Simulation summary

Q: What does HSE give for trigonal TiSnS3Te (P3m1)?
A: The computed band gap is 0.0 eV.

Q: What does HSE give for triclinic CdAgCuGeSe2Te2 (P1) (+2% uniaxial strain along [010])?
A: The computed band gap is 0.6 eV.

Q: What does revPBE0 give for orthorhombic Ga3In2As5 (Imm2) (+3% biaxial strain in the (001) plane, other dimensions held)?
A: The computed band gap is 0.8 eV.
In experiments on Ga0.6In0.4As (alloy, F-43m), the band gap is 0.9 eV (polycrystal, direct, n-type, extrapolated to 0 K, optical absorption).

Q: What does HSE give for trigonal PtSnNbS6 (P3m1) (+2.25% shear strain between [1-100] and [11-20])?
A: The computed band gap is 0.0 eV.

Q: What does HSE give for monoclinic BiScY2S6 (C2/m) (on the lattice of Y2LuScS6)?
A: The computed band gap is 1.0 eV.

Task: estimate the GGA-PBEsol result for rhombohedral Pt4GeS4Se (R3m).
Answer: computed band gap 0.0 eV

Task: estimate the OFR2 result for tetragonal Os4MnV5 (P4/mmm).
Answer: computed band gap 0.0 eV

Task: estimate the LDA result for rhombohedral Au6Si (R-3m).
Answer: computed band gap 0.0 eV

Q: What does r2SCAN-L give for tetragonal Ni6TiAs (P4/mmm)?
A: The computed band gap is 0.0 eV.

Task: estimate the SOGGA11-X result for Gd2S3-type Y2O3 (Pnma).
Answer: computed band gap 6.4 eV
Measurements on Y2O3 (Ia-3) find a band gap of 5.5 eV.

Q: What does HSE give for antifluorite K2O?
A: The computed band gap is 3.1 eV.

Task: estimate the DD-r2SCANH result for rhombohedral CdMgSSe (R3m).
Answer: computed band gap 2.9 eV

Q: What does r²SCAN give for monoclinic Re2YLaCSi2 (Cm)?
A: The computed band gap is 0.0 eV.

Q: What does mBEEF give for trigonal Nb3Ti3C4 (P3m1) (on the lattice of Ti3Cr3C4)?
A: The computed band gap is 0.0 eV.

Q: What does TPSSh give for rhombohedral BiGaZn2O6 (R3)?
A: The computed band gap is 1.2 eV.

Task: estimate the rVV10 result for K4Na2SbBi (P-6m2) (-3.6% uniaxial strain along [1-100]) (remark: doubtful: the gap is so narrow that the bands may be crossed or inverted).
Answer: computed band gap 0.0 eV

Q: What does GGA-PBEsol give for orthorhombic LuGe3 (Cmcm) (on the lattice of TiGe3)?
A: The computed band gap is 0.0 eV.

Task: estimate the r²SCAN result for monoclinic Nb2O5 (C2/m) (+3.38% shear strain between [100] and [010]).
Answer: computed band gap 3.0 eV
In the lab, unstrained Nb2O5 (phase not stated) shows a band gap of 3.4 eV (approximate).

Task: estimate the DD-PBE0 result for Li2Ti7Nb6O30 (P3) (-4.5% uniaxial strain along [1-100]).
Answer: computed band gap 4.2 eV

Task: estimate the HSE result for tetragonal Ni4Pt (I4/mmm).
Answer: computed band gap 0.0 eV

Task: estimate the GGA-PBEsol result for orthorhombic AlCuAgPt (Pmmm) (-0.8% biaxial strain in the (001) plane).
Answer: computed band gap 0.0 eV

Q: What does GGA-PBEsol give for monoclinic Ti2WGe2Si4 (C2/m)?
A: The computed band gap is 0.0 eV.

Q: What does MS0 give for monoclinic Ag6AsPS8 (Pm)?
A: The computed band gap is 1.1 eV.

Q: What does GGA-PBEsol give for orthorhombic Ga4BPAs4 (Imm2) (-1% biaxial strain in the (100) plane) (remark: doubtful: the gap is so narrow that the bands may be crossed or inverted)?
A: The computed band gap is 0.1 eV.